| compound | space group | system | theory | remark | result |
|---|---|---|---|---|---|
| (100)-oriented Pt4Rh4V surface | I4/mmm | 8.1 Å film | GGA-PBEsol | - | surface energy σ 2.76 J/m² |
| (100)-oriented MoRuV surface | P4/nmm | 6.0 Å film | BEEF-vdW | - | work function 4.11 eV |
| (100)-oriented AgCo2Cu surface | I4/mmm | 5.3 Å film | HSE | doubtful: it includes the strain energy of another functional's geometry | surface energy σ 1.12 J/m² |
| (100)-oriented Mo2RuTe4 surface | P-1 | 13.8 Å film | SCAN+rVV10 | - | valence band maximum below the vacuum level 4.69 eV |
| YNi2CuGa4 | R-3m | (11-20) surface, 8.1 Å film | GGA-PBEsol | doubtful | near-Fermi-level density of states (DOS, window half-width ≈ 0.2 eV) 0.456 states/eV per atom |
| Co2Ni5Pd2 | - | (100) film, about 10 Å thick (on the ordered crystal's own axes) | BEEF-vdW | - | near-Fermi-level density of states (DOS, window half-width ≈ 0.2 eV) 1.344 states/eV per atom; spin polarization near the Fermi level -79.00 %; highest spin magnetic moment among all atomic sites 2.047 Bohr magnetons |
| (001)-oriented La2O5Sr2 surface | Cmce | 13.6 Å film | r2SCAN+D3(BJ)-ATM | - | surface energy σ 1.57 J/m² |
| Ca6MoO12W | R-3 | - | HSE | - | average volume per atom 13.9 Å^3/atom |
| In5GaPAs5 | Cm | - | r²SCAN | - | average bond length from Ga to its 4 closest atoms 2.462 Å; average bond length from In to its 4 closest atoms 2.627 Å |
| NbRhRuSc | F-43m | - | DFT-LDA | doubtful: it includes the strain energy of another functional's geometry | E_f -0.54 eV per atom |
| Al2B2Fe | P4/mbm | - | HSE | - | near-Fermi-level density of states (DOS, window half-width ≈ 0.4 eV) 0.228 states/eV per atom; spin polarization near the Fermi level -34.46 %; highest spin magnetic moment among all atomic sites 1.826 Bohr magnetons |
| C2MgO6Sn | R-3 | Ga at the C position (Ga_{C}), 1 in 14 | AK13 | - | calculated largest Eg near the Fermi energy 3.858 eV; calculated energy separation between the highest filled and lowest empty states 0.000 eV |